Simulation summary

ZnGeAs2 in Pmm2 / r²SCAN / density: 5.302 g/cm³ / mean distance to the nearest neighbour: 2.435 Å [experiment: ZnGeAs2 (chalcopyrite, I-42d): density 5.32 g/cm³]
SnTi3 in No. 221, -1.6% biaxial strain in the (001) plane / HSE12s (remark: doubtful: the average over energy may be far from the value at the Fermi level itself, and can even change the other way) / density of states within about 0.2 eV of the Fermi level: 0.801 states/eV per atom
AsK3P2 in No. 15, -0.8% uniaxial strain along [100] / DFT-LDA / volume: 30 Å³ per atom
Au3Ni in No. 139 / GGA-PBEsol / mean Fermi velocity: 5.596 10⁵ m/s
AuIn in No. 62, +1.2% uniaxial strain along [100] / r²SCAN / longest distance from Au to its first shell of neighbours: 2.957 Å / mean transverse strain: -0.431 %
krypton (Kr) in No. 194, -1% uniaxial strain along [1-100] / r²SCAN (remark: doubtful) / hole mass (harmonic mean over directions): 3.139 m_e
TiRh in P4/mmm / r²SCAN / calculated band gap: 0.0 eV [experiment: TiRh (phase not stated): band gap 0 eV (a metal, no gap)]
Mg2O3Zn in No. 164 / HSE / calculated smallest direct gap: 4.960 eV
Ga2STe in No. 123 / r²SCAN / volume: 22 Å³ per atom
Ba3H14SrZn3 in No. 157 / SevenNet-l3i5 (machine-learned potential) (remark: without LO-TO splitting) / highest zone-center phonon frequency: 1770 cm⁻¹
AgHf2N3 in No. 164 / GGA-PBEsol (remark: doubtful: the cell is unstable against strain in DFT) / elastic constant C11: 374.6 GPa / elastic constant C12: 150.7 GPa / elastic constant C13: 100.1 GPa / elastic constant C33: 208.9 GPa / elastic constant C44: -46.83 GPa
Mo2Ru3 in No. 139 / r²SCAN / formation energy: 0.2 eV per atom
CuFeNb3 in No. 69, on the lattice of Zr3FeCu / DFT-LDA / density of states within about 0.2 eV of the Fermi level: 1.311 states/eV per atom
AgGe2Nb in No. 129 / HSE / volume: 17 Å³ per atom
Co5MnTl6 in No. 65, +2% biaxial strain in the (001) plane, other dimensions held / GGA-PBEsol / density of states within about 0.4 eV of the Fermi level: 1.049 states/eV per atom / spin polarisation near the Fermi level: -48.16 % / largest spin moment on one atom: 3.671 μB / energy relative to the unstrained cell: 8.900 meV/atom / mean in-plane stress, positive in tension: 4.066 GPa
AsGa3Te3 in No. 160, at 6 GPa / HSE / calculated band gap: 0.0 eV
Hg7S2Se2Te3 in No. 160 / PET-OMat-S+D3(BJ) (machine-learned potential) / elastic constant C44: 10.84 GPa / Poisson's ratio (Hill average): 0.370 / longitudinal speed of sound in a polycrystal: 2.806 km/s / transverse speed of sound in a polycrystal: 1.273 km/s / elastic Debye temperature: 136.2 K
eta-Cu2In in P63/mmc / GGA-PBEsol / density of states within about 0.2 eV of the Fermi level: 0.171 states/eV per atom
Ba6Bi3O2 in No. 139 / r2SCAN+rVV10 / formation energy: -1.8 eV per atom
Mg2SSe in No. 26 / GGA-PBEsol / volume: 24 Å³ per atom
VSn4Te10 in P-3m1 / HSEsol / calculated band gap: 0.0 eV
CoPd6Ta in No. 187 / r²SCAN / density: 12.38 g/cm³ / mean distance to the nearest neighbour: 2.727 Å / lattice constant a: 5.525 Å / lattice constant c: 4.458 Å / mean distance from the Co site to its 12 nearest neighbours: 2.744 Å
Al3Cr4Hf in No. 123 / MACE-MPA-0 (machine-learned potential) / elastic constant C44: 87.54 GPa / Poisson's ratio (Hill average): 0.235 / longitudinal speed of sound in a polycrystal: 5.443 km/s / transverse speed of sound in a polycrystal: 3.201 km/s / elastic Debye temperature: 429.3 K
Mg3Se2Te in No. 71, +2% biaxial strain in the (010) plane / GLLB-SC / hole mass (harmonic mean over directions): 0.579 m_e